According to PBEsol, SrAuAs (P-6m2, #187) has a unit cell dimension a of 4.443 Å and a lattice parameter c of 12.69 Å.